Simulation summary

r2SCAN+rVV10 gives GaCsC₉Te₂ (Fmmm) a total magnetic moment per atom of 0.00 μB per atom.